crystal	symmetry	system	theory	result
TiPtCuAl	F-43m	(110) surface, 10.8 Å film	hybrid DFT (HSE06)	electronic DOS in a window of about ±0.2 eV centered on the Fermi energy 0.225 states/eV per atom
KAlSeS	C2	-	DFT (r2SCAN)	atomic volume 28.5 Å^3/atom